[transition-state theory on optB88-vdW//r²SCAN+rVV10 (no better than guessing on published processes)] bare Si(100), with buckled dimers (p(2×2)) versus amorphous SiO2 with 4.1 OH per nm², initial uptake of SiH4 with no inhibitor, precursor at 10 Pa (remark: r2SCAN+rVV10 missed its lab check on sticking probabilities; first steps on ideal surfaces, not a film's selectivity; one patch of a glass that a learned potential made; the slab has a lower form; this approach missed its lab check on selectivity): log10 of the uptake rate on bare Si over that on SiO2 (400 °C) = 8.6, log10 of the uptake rate on bare Si over that on SiO2 (500 °C) = 7.5